First-principles data

Q: What does r2SCAN+rVV10 give for monoclinic ZnBi<sub>2</sub>O<sub>4</sub> [C2/m, #12] (remark: doubtful: it relaxed to a cell whose proportions differ from the given one's by over 8%)?
A: The orientationally averaged effective hole mass (harmonic average) is 0.973 m_e.

Q: What does r²SCAN give for orthorhombic AgCNS [Pnnm] (+3% biaxial strain in the (001) plane, other dimensions held)?
A: The orientationally averaged effective hole mass (harmonic average) is 0.898 m_e, the E<sub>strain</sub> is 4.269 meV atom⁻¹ and the mean biaxial stress (tension positive) is 1.151 GPa.

Task: estimate the mBEEF result for K1 N2 P1 [Fd$\bar{3}$m] (remark: doubtful).
Answer: orientationally averaged effective hole mass (harmonic average) 0.714 m_e

Task: estimate the r²SCAN result for monoclinic Sr<sub>3</sub>CaO<sub>12</sub> [C2, #5] (+1.8% [010]/[001] shear strain).
Answer: orientationally averaged effective hole mass (harmonic average) 2.221 m_e, E<sub>strain</sub> 0.259 meV atom⁻¹ and shear stress σ<sub>s</sub> 0.324 GPa

Task: estimate the GLLB-SC result for MgZn3Hg2S2Se4 [Cm].
Answer: orientationally averaged effective hole mass (harmonic average) 0.304 m_e

Task: estimate the LDA result for tetragonal BiSbO<sub>4</sub> [I4<sub>1</sub>/amd, #141].
Answer: orientationally averaged effective hole mass (harmonic average) 0.677 m_e

Task: estimate the PBEsol result for Ag2CdSiSe3Te [Cm] (at 1.5 GPa) (remark: doubtful).
Answer: orientationally averaged effective hole mass (harmonic average) 0.161 m_e

Task: estimate the PBEsol result for rhombohedral NiZnCl<sub>6</sub> [R-3, #148].
Answer: orientationally averaged effective hole mass (harmonic average) 1.163 m_e

Q: What does PBEsol give for Cs8SeSTe2 [P2/m, monoclinic] (on the lattice of Rb8SeSTe2) (remark: doubtful)?
A: The orientationally averaged effective hole mass (harmonic average) is 1.573 m_e.

Q: What does r²SCAN give for orthorhombic Ti<sub>2</sub>Pd<sub>2</sub>GaSb [Ama2, #40] (P = 10 GPa)?
A: The orientationally averaged effective hole mass (harmonic average) is 0.931 m_e.

Task: estimate the SCAN result for In3Al2PSb4 [C2] (+1.5% biaxial strain in the (001) plane).
Answer: orientationally averaged effective hole mass (harmonic average) 0.081 m_e

Task: estimate the PBEsol result for monoclinic Sr<sub>3</sub>MoO<sub>6</sub> [P2<sub>1</sub>/c, #14] (remark: doubtful).
Answer: orientationally averaged effective hole mass (harmonic average) 4.082 m_e